{"compound": "bare ruthenium(0001)", "system": "reaction Ru(dmbd)(CO)3 → C9H9O3Ru* + H* (by C-H scission; Ru(dmbd)(CO)3 = tricarbonyl(2,3-dimethylbutadiene)ruthenium) at a full inhibitor layer of butanal (bound by butanal → C4H7O* + ½ H2; 3.8 per nm²), less one molecule per cell,, in-plane cell area 1.57 nm²", "method": "r2SCAN+rVV10", "net Bader charge of the reacting Ru atom at the TS [e]": -0.03, "net Bader charge of the reacting C atom at the TS [e]": -0.14, "net Bader charge of the reacting H atom at the TS [e]": -0.04}